DFT results

| Compound | Symmetry | Method | Result |
|---|---|---|---|
| In2Zn2Au4Sr3 | #164 | r2SCAN | mean Bader charge on strontium atoms 1.42 e; mean Bader charge on gold atoms -1.25 e; mean Bader charge on zinc atoms -0.07 e; mean Bader charge on indium atoms 0.44 e |
| RhAgCs2Br6 | #225 | r2SCAN+rVV10 | cell volume per atom 29.8 Å³ per atom |